Simulation summary

At the SCAN+rVV10 level, TiSn3O8 [C222] shows an energy of mixing from TiO2 and SnO2 in the I41/amd structure of 16.80 meV/atom.